Computed values

AuSb3 (space group #123); PET-OMat-S (machine-learned potential); E_form: 0.06 eV atom⁻¹
YLaAl2O6 (space group #14); r2SCAN; E_form: -3.43 eV atom⁻¹